Crystal  Space group  Case  Theory  Result
Ta4TiSSe9  R3m  -  r2SCAN+rVV10  calculated band-gap energy 0.00 eV
alpha-O  C2/m  at 1.5 GPa  PBEsol+SOC  magnetization M 1.00 μB per atom